Calculated properties

Within r2SCAN+rVV10 on r2SCAN geometries, one impact of a neutral 15 eV He atom on pristine tungsten (100) surface (incident along the normal, on a line that passes 1.21 Å from W at the top and 1.58 Å from W at the top, slab at 0 K) (remark: not checked against measurements; one trajectory, not a mean; too near zero to tell its sign) is found to have a ΔE from the pre-impact slab and free projectile to the relaxed slab and everything that left it, at rest of 0.00 eV.

One impact of a neutral 15 eV Ar atom on HfO2(-111) (monoclinic, fluorinated, 18.3 F/nm²) (incident along the normal, aimed at a point 0.1 Å from the highest Hf atom, on a line that passes 0.54 Å from F 1.8 Å above the top and 0.10 Å from Hf at the top, slab at 0 K) was studied in r2SCAN (remark: not checked against measurements; one trajectory, not a mean), where its ΔE from the pre-impact slab and free projectile to the relaxed slab and everything that left it, at rest equals 1.23 eV.